| Formula | Space group | Functional | Remark | Formation energy referenced to the I222 phases of KHg<sub>2</sub>AlS<sub>4</sub> and KZn<sub>2</sub>AlS<sub>4</sub> [meV atom⁻¹] |
|---|---|---|---|---|
| monoclinic KZnHgAlS<sub>4</sub> | C2 | PBEsol | doubtful: the cell and its end members may not have kept one structure | 7.291 |